First-principles data

orthorhombic Mn3Ir5 (Cmmm), 193Ir Mössbauer spectroscopy by r²SCAN => mean isomer shift δ with respect to metallic iridium 0.59 mm/s